{"compound": "Ta4Ti3", "space_group": "P6/mmm", "method": "RPA@r2SCAN", "ΔEf [eV atom⁻¹]": 0.18}
{"compound": "trigonal Fe2 Si1", "space_group": "P-3m1, No. 164", "system": "-0.8% uniaxial strain along [0001]", "method": "SevenNet-l3i5 (machine-learned potential)", "elastic strain energy [meV per atom]": 0.690, "axial stress under uniaxial loading (tensile positive) [GPa]": -2.616}